Crystal; Symmetry; Functional; Reflectance (λ = 450 nm) [%]; Reflectance (λ = 550 nm) [%]; Reflectance (λ = 633 nm) [%]; Reflectance (λ = 650 nm) [%]
Ca2Pd4InSn3; P-4m2; r²SCAN; 48; 71; 71; 70
Pd15GaBi4; P4/mmm; r²SCAN; 65; 66; 67; 67
GdCo2B2; I4/mmm; r²SCAN; 40; 46; 48; 49
Y4InTe2Se; P2/m; r²SCAN+rVV10; 31; 36; 37; 38
LaScAu4Zn2; R-3m; r²SCAN; 52; 58; 65; 67
Ag7Au2In2Sn; Imm2; r²SCAN; 62; 63; 71; 73
Ni2Au2Zn3; C2/m; r²SCAN; 53; 54; 57; 58
CuAuTe; C2/m; r²SCAN+rVV10; 46; 45; 44; 44
LaCu5Zn7; Imm2; r²SCAN; 62; 65; 65; 65
YNi6P4; P-6m2; r²SCAN; 41; 42; 46; 46
Eu3Ga5; Cmcm; r²SCAN; 56; 53; 51; 50
Ca3ZnSc3S8; R-3m; r²SCAN; 22; 18; 16; 15
ordered LaSb0.25P0.75; Pmmm; r²SCAN+rVV10; 34; 31; 33; 34
ordered Ba0.5Sr0.5In3; Pmm2; r²SCAN; 63; 62; 63; 63
Cu7In3; P-1; r²SCAN; 68; 68; 67; 67
Sr2Rh2Sn3; C2/m; r²SCAN; 45; 45; 45; 46
YCu2In; P63/mmc; r²SCAN; 45; 43; 38; 37
BaPt2Ga5; Immm; r²SCAN; 52; 64; 67; 66
Y2In2Al; C2/m; r²SCAN; 48; 50; 49; 49
Zr5PdSb3; P63/mcm; r²SCAN; 42; 49; 53; 53
HfMnFe4; F-43m; r²SCAN; 53; 59; 61; 61
CeCoGa; C2/m; r²SCAN; 47; 51; 50; 50
BaRhGa2; Pmmn; r²SCAN; 54; 48; 53; 53
ThGe2; Cmcm; r²SCAN; 51; 52; 52; 52
TaV2Ga2; P4/mbm; r²SCAN; 51; 51; 53; 53
V2MoB2; P4/mbm; r²SCAN; 55; 55; 53; 53
CaLa4Zn5; P4/mmm; r²SCAN; 62; 62; 60; 60
Y5SiSe4; I4/m; r²SCAN; 25; 25; 18; 16
AgSn2; I4/mcm; r²SCAN; 75; 76; 78; 78
Cu6AuSi2; C2/m; r²SCAN; 52; 54; 54; 55
Y4Se2S; R-3m; r²SCAN+rVV10; 32; 39; 50; 51
B2 CoBe; -; r²SCAN; 52; 54; 51; 51